Calculations on one impact of a neutral 6.8 eV Xe atom on bare Pt(111) (incident at 45° from the normal, on a line that passes 1.40 Å from Pt at the top and 1.12 Å from Pt at the top, slab at 0 K) with r2SCAN molecular dynamics (remark: not checked against measurements; one trajectory, not a mean) yield a kinetic energy of the reflected Xe of 3.80 eV, a share of its energy that the reflected Xe keeps of 55.9 %, an exit angle of the reflected Xe (from the normal) of 55 degrees and a scattering angle of the reflected Xe (from its incident direction) of 80 degrees.